First-principles data

MoW3Te8 (Cm)
functional: rVV10
near-Fermi-level density of states (DOS, window half-width ≈ 0.4 eV): 0.307 states/eV per atom
relative energy vs. Pm ordering: -0.332 meV/atom

VSn2TaTe7Se (Pm), pressurized to 2 GPa
functional: LDA
near-Fermi-level density of states (DOS, window half-width ≈ 0.4 eV): 0.525 states/eV per atom

MgTi2O4 spinel (Fd-3m), biaxial ε_∥ = -2.4%, (111) plane
functional: GFN1-xTB (tight binding)
near-Fermi-level density of states (DOS, window half-width ≈ 0.4 eV): 1.049 states/eV per atom
ΔE vs. the undeformed cell: 7.401 meV/atom
direction-averaged in-plane stress σ_ip (positive for tension): -5.861 GPa

Ti2AgAl3 (P63/mmc)
functional: vdW-DF-C09
near-Fermi-level density of states (DOS, window half-width ≈ 0.4 eV): 0.823 states/eV per atom
degree of spin polarisation around E_F: -8.98 %
max. atomic spin moment m_s: 0.388 Bohr magnetons

Cs2NiH5 (P4/mmm)
functional: r2SCAN+rVV10
near-Fermi-level density of states (DOS, window half-width ≈ 0.4 eV): 0.112 states/eV per atom

WTiMo2S8 (Imm2)
functional: GFN1-xTB (tight binding)
near-Fermi-level density of states (DOS, window half-width ≈ 0.4 eV): 0.320 states/eV per atom

ZrRuSi (Pnma)
functional: BEEF-vdW
near-Fermi-level density of states (DOS, window half-width ≈ 0.4 eV): 0.569 states/eV per atom

TaMo3S8 (Imm2)
functional: r2SCAN+D3(BJ)-ATM
near-Fermi-level density of states (DOS, window half-width ≈ 0.4 eV): 0.248 states/eV per atom

InSbSe4 (P1)
functional: HISS
near-Fermi-level density of states (DOS, window half-width ≈ 0.4 eV): 0.271 states/eV per atom

TaCo6Si5 (Cmmm), pressurized to 6 GPa
functional: mBEEF
near-Fermi-level density of states (DOS, window half-width ≈ 0.4 eV): 0.608 states/eV per atom

In4Al2N3As3 (P3m1)
functional: TM
near-Fermi-level density of states (DOS, window half-width ≈ 0.4 eV): 0.129 states/eV per atom

FeCoNi6 (Cmcm), biaxial ε_∥ = -0.5%, (010) plane
functional: HSE06
near-Fermi-level density of states (DOS, window half-width ≈ 0.4 eV): 0.330 states/eV per atom
degree of spin polarisation around E_F: -38.71 %
max. atomic spin moment m_s: 3.393 Bohr magnetons

FePt6Au (I4/mmm), on the lattice of FePt6Cu
functional: PBEsol
near-Fermi-level density of states (DOS, window half-width ≈ 0.4 eV): 1.057 states/eV per atom
max. atomic spin moment m_s: 3.126 Bohr magnetons

Zr8SiC3 (R-3m)
functional: AM05
near-Fermi-level density of states (DOS, window half-width ≈ 0.4 eV): 0.563 states/eV per atom

Ba3Cu6SiGe2 (C2/m), biaxial ε_∥ = +2.25%, (001) plane
functional: r²SCAN
near-Fermi-level density of states (DOS, window half-width ≈ 0.4 eV): 0.365 states/eV per atom
direction-averaged in-plane stress σ_ip (positive for tension): 3.724 GPa

SnTiPtSe6 (P-31m)
functional: MS-PBEl
near-Fermi-level density of states (DOS, window half-width ≈ 0.4 eV): 0.219 states/eV per atom